First-principles data

β-NaN3, (10-14) surface, top layer N, then NaN, from the bulk band edges by r2SCAN => electron affinity 1.36 eV